Simulation summary

* CaNi2AgZn2 (P-3m1, trigonal): DFT-r2SCAN ρ_calc 6.612 g/cc, mean NN distance 2.587 Å, a-axis length 4.194 Å, lattice parameter c 6.530 Å, average of the 10 shortest interatomic distances from the Ni site 2.741 Å
* Cu3UO4 (I4/mmm, tetragonal): DFT-PBEsol ρ_calc 9.366 g/cc, mean NN distance 2.076 Å, a-axis length 4.581 Å, lattice parameter c 8.323 Å, average of the 6 shortest interatomic distances from the Cu site 2.219 Å
* ordered Hg0.6Zn0.4Te (R3m, rhombohedral): DFT-PBEsol ρ_calc 7.151 g/cc, mean NN distance 2.717 Å, a-axis length 4.477 Å, lattice parameter c 55.00 Å, average of the 4 shortest interatomic distances from the Te site 2.747 Å
* AgGe (Cmcm, orthorhombic): DFT-r2SCAN ρ_calc 8.235 g/cc, mean NN distance 2.742 Å, a-axis length 2.975 Å, unit-cell edge length b 10.60 Å, lattice parameter c 4.614 Å, average of the 7 shortest interatomic distances from the Ge site 2.864 Å
* ScMoN3 (Pmc21): DFT-HSE06 ρ_calc 5.154 g/cc, mean NN distance 1.883 Å, a-axis length 3.429 Å, unit-cell edge length b 5.747 Å, lattice parameter c 5.981 Å, average of the 8 shortest interatomic distances from the Sc site 2.384 Å
* ordered AgGe0.5Si0.5Se2 (Fmm2, orthorhombic): DFT-r2SCAN ρ_calc 5.272 g/cc, mean NN distance 2.414 Å, a-axis length 7.482 Å, unit-cell edge length b 9.207 Å, lattice parameter c 11.57 Å, average of the 4 shortest interatomic distances from the Se site 2.582 Å
* CuAl3As2Se2 (P-4m2): DFT-r2SCAN ρ_calc 4.221 g/cc, mean NN distance 2.431 Å, a-axis length 3.973 Å, lattice parameter c 11.27 Å, average of the 4 shortest interatomic distances from the Se site 2.426 Å
* PdPt3Zn4 (P4/mmm, tetragonal): DFT-r2SCAN ρ_calc 14.04 g/cc, mean NN distance 2.650 Å, a-axis length 2.872 Å, lattice parameter c 13.67 Å, mean distance between the Pt site and its first-shell neighbors 2.790 Å
* Fe8In (I4/mmm, tetragonal): DFT-r2SCAN ρ_calc 8.097 g/cc, mean NN distance 2.451 Å, a-axis length 8.776 Å, lattice parameter c 2.991 Å, average of the 8 shortest interatomic distances from the In site 2.663 Å
* TiRh2Cu (P4/mmm, tetragonal): DFT-r2SCAN ρ_calc 9.803 g/cc, mean NN distance 2.626 Å, a-axis length 3.922 Å, lattice parameter c 3.494 Å, average of the 12 shortest interatomic distances from the Ti site 2.675 Å
* Nb6AlBi (Pm-3, cubic): DFT-PBEsol ρ_calc 9.184 g/cc, mean NN distance 2.618 Å, a-axis length 5.235 Å, average of the 12 shortest interatomic distances from the Al site 2.904 Å
* ordered BaZn2Al0.5Ga0.5In (Amm2, orthorhombic): DFT-r2SCAN ρ_calc 5.971 g/cc, mean NN distance 2.814 Å, a-axis length 6.516 Å, unit-cell edge length b 6.576 Å, lattice parameter c 11.20 Å, average of the 5 shortest interatomic distances from the In site 2.785 Å